Calculated properties

Calculations on a 2D sheet of C (bilayer, parallel stacking, C above a hollow site) with DFT (LDA) (remark: doubtful) yield a work function Φ of 4.5 eV.